First-principles data

rhombohedral Ca₂AsI(101̄4) covered by cubic NaBr(100); r2SCAN+rVV10; work of separation 0.239 J/m²; shortest distance across 3.11 Å; interface dipole -0.401 eV
tetragonal Bi₂O₂Se(103) covered by α-CaF₂(110), coincidence cell 3; r2SCAN+rVV10; work of separation 0.553 J/m²; shortest distance across 2.28 Å; interface dipole -0.914 eV